Simulation summary

the Lu + Re system (two neutral atoms in free space) (lowest-lying electronic state obtained) was studied in scalar-relativistic r²SCAN, where its E(next) − E(lowest) for the electron configurations found at R = 0.4 Å equals 0.60 eV, its E(next) − E(lowest) for the electron configurations found at R = 0.45 Å equals 0.40 eV, its E(next) − E(lowest) for the electron configurations found at R = 0.5 Å equals 0.06 eV, its E(next) − E(lowest) for the electron configurations found at R = 1.5 Å equals 0.81 eV, its E(next) − E(lowest) for the electron configurations found at R = 1.6 Å equals 0.09 eV and its E(next) − E(lowest) for the electron configurations found at R = 1.8 Å equals 0.55 eV.